First-principles data

| Formula | Space group | Case | Theory | Remark | Result |
|---|---|---|---|---|---|
| UNiO<sub>4</sub> | Imma | - | r²SCAN+SOC | - | max. atomic spin moment m<sub>s</sub> 1.617 μB; maximum magnitude of the site-projected orbital moment 0.096 μB |
| orthorhombic Rb$_2$Pt$_3$Se$_4$ | Fmmm | K at the Rb position, 1 of 8 replaced | r2SCAN | - | a-axis length 6.588 Å; b 11.35 Å; c lattice constant 13.35 Å; ⟨d⟩ from the doped site to its 15 NNs 3.773 Å; change in average atomic volume -0.558 % |
| ordered In<sub>0.75</sub>Al<sub>0.25</sub>Sb | Amm2 | - | PET-OMAD-S (machine-learned potential) | - | atomic volume 33.1 Å^3/atom |
| ordered Cd<sub>0.6</sub>Zn<sub>0.4</sub>Te<sub>0.2</sub>Se<sub>0.8</sub> | Cm | - | HSE06 | - | isotropic shear modulus μ (Hill approximation) 19.77 GPa; Hill-averaged Young's modulus 52.55 GPa; mixing enthalpy with respect to Cm Cd<sub>3</sub>Zn<sub>2</sub>Se<sub>5</sub> and Cm Cd<sub>3</sub>Zn<sub>2</sub>Te<sub>5</sub> 11.73 meV atom⁻¹; Poisson's ratio ν<sub>H</sub> in the Hill approximation 0.329; longitudinal wave speed c<sub>L</sub> in a polycrystal 3.760 km s⁻¹; transverse elastic wave velocity in the polycrystal 1.898 km s⁻¹ |
| ordered Ba<sub>0.75</sub>Ca<sub>0.25</sub>F<sub>2</sub> | I4/mmm | neutral V<sub>Ba</sub> (site 1 of 2), 24-atom cell | PBEsol | doubtful: it relaxed to a cell whose proportions differ from the given one's by over 8% | theoretical largest spacing between adjacent energy levels near the Fermi level 6.877 eV; theoretical E<sub>gap</sub> (HOMO-LUMO) 0.000 eV |
| Fe4Pt | I4/m | (110) surface, 4.6 Å film | HISS | - | density of states within about 0.2 eV of the Fermi energy 0.206 states/eV per atom; spin polarisation of the electronic states near the Fermi level 41.12 %; max. atomic spin moment m<sub>s</sub> 3.443 μB |
| Sc<sub>2</sub>IrAl | Fm-3m | neutral V<sub>Sc</sub>, 32-atom cell | TASK | - | density of states within about 0.4 eV of the Fermi energy 0.444 states/eV per atom |
| TlIn<sub>4</sub>I<sub>5</sub> | C2/m | Hg<sub>In</sub> (site 2 of 2), 1 in 12 | HSE06 | doubtful: it includes the strain energy of another functional's geometry | energy of substitution 1.25 eV |
| ScAuAg | I4mm | - | PBEsol | - | atomic volume 17.9 Å^3/atom |
| Ti5WRu6 | Immm | - | PET-OMat-S (machine-learned potential) | - | Debye temperature derived from elastic moduli 433.8 K |
| SrPtO3 | R-3 | - | HSEsol+SOC | - | theoretical smallest direct gap 3.032 eV; directional harmonic mean hole mass ⟨1/m<sub>h</sub>*⟩⁻¹ 3.072 m_0 |
| AgZrPO<sub>5</sub> | C2/c | - | HSE06 | - | a-axis length 7.245 Å; b 8.715 Å; c lattice constant 7.673 Å |
| ordered CdSe<sub>0.75</sub>Te<sub>0.25</sub> | P-4m2 | neutral V<sub>Te</sub>, 32-atom cell, from the pure elements | vdW-DF-cx | doubtful: it includes the strain energy of another functional's geometry | ΔE<sub>f</sub> 2.43 eV |
| MnCo<sub>4</sub>Ga<sub>5</sub> | P4/mmm | - | r2SCAN | doubtful; without LO-TO splitting | ω<sub>max</sub>(Γ) 257 cm^-1 |
| ordered In<sub>0.5</sub>Ga<sub>0.5</sub>P<sub>0.75</sub>As<sub>0.25</sub>(010) | Cm | 6.0 Å film | HISS | - | theoretical energy band gap 1.96 eV |
| V<sub>6</sub>WO<sub>12</sub> | R-3 | - | r2SCAN | - | formation energy per atom -2.54 eV/atom |
| YFeCrSi<sub>2</sub>(100) | I-4m2 | 5.8 Å film | r2SCAN | doubtful | surface energy σ 2.01 J/m^2 |
| Zn6GeO8 | Fm-3m | - | HSE06 | - | theoretical energy band gap 3.11 eV |
| Ti4CP2N | P-3m1 | As substituting for P, 1 in 8 | r2SCAN | - | a-axis length 3.178 Å; c lattice constant 11.39 Å; ⟨d⟩ from the doped site to its 6 NNs 2.543 Å; change in average atomic volume 0.682 % |
| LuSi<sub>2</sub>NbO<sub>8</sub> | I-4 | neutral V<sub>Si</sub> (site 2 of 2), 48-atom cell | r2SCAN | - | average outward displacement of the defect's nearest neighbors 0.230 Å; maximum host-atom displacement 0.247 Å |
| Y6As5S | C2/m | La substituting for Y (site 2 of 2), 1 in 18 | PBEsol | - | density of states within about 0.4 eV of the Fermi energy 0.182 states/eV per atom |
| ordered Mg<sub>0.5</sub>Zn<sub>0.5</sub>Hf<sub>2</sub>O<sub>5</sub> | Amm2 | - | PBEsol | - | formation energy per atom -3.24 eV/atom |
| Ta<sub>5</sub>Mo | P4/mmm | neutral O<sub>i</sub>, 24-atom cell, Mo-rich | mBEEF | doubtful: it includes the strain energy of another functional's geometry | ΔE<sub>f</sub> -3.10 eV |
| Li<sub>5</sub>ZnCu | C2 | - | vdW-DF-C09 | - | atomic volume 14.8 Å^3/atom |
| CsAlC<sub>2</sub>O<sub>6</sub> | R-3 | neutral Al<sub>i</sub>, 40-atom cell, from the pure elements | PBEsol | - | ΔE<sub>f</sub> 3.16 eV |
| LaScC | Pmmn | - | HSE06 | - | theoretical energy band gap 0.00 eV |
| CuCr5Se8 | I-4m2 | - | r²SCAN+rVV10 | - | density of states within about 0.4 eV of the Fermi energy 0.275 states/eV per atom; spin polarisation of the electronic states near the Fermi level 89.68 %; max. atomic spin moment m<sub>s</sub> 3.412 μB |
| LaY3Hf3 | Amm2 | - | HSE06 | - | formation energy per atom 0.18 eV/atom |
| ordered Mg<sub>0.5</sub>Cd<sub>0.5</sub>Te<sub>0.75</sub>Se<sub>0.25</sub> | C2 | - | HSE06 | - | formation energy per atom -0.88 eV/atom |
| MgC<sub>2</sub> (magnesium acetylide) | P4<sub>2</sub>/mnm | Ag<sub>Mg</sub>, 1 in 16 | DD-r²SCANH | doubtful | theoretical largest spacing between adjacent energy levels near the Fermi level 2.627 eV |
| HgZn<sub>2</sub>Te<sub>3</sub>(100) | I-4m2 | 8.8 Å film | r2SCAN | - | electron affinity χ 3.72 eV |
| La<sub>2</sub>YScO<sub>6</sub> | R3 | - | r2SCAN | - | transverse elastic wave velocity in the polycrystal 2.959 km s⁻¹; Debye temperature derived from elastic moduli 399.3 K |